Calculated properties

r2SCAN predicts that the (010) surface of CrB-type tungsten monoboride has a work function φ of 4.56 eV.
r2SCAN predicts that the (121) surface of Sn₄Sb (space group I4₁/a, #88) has a work function φ of 4.65 eV.
r2SCAN gives the (011) surface of K2GeH2 (space group P-1) a work function φ of 2.00 eV.
PBEsol predicts that the (116) surface of TiVTc₄ (space group P4/mmm, #123) has a work function φ of 4.22 eV.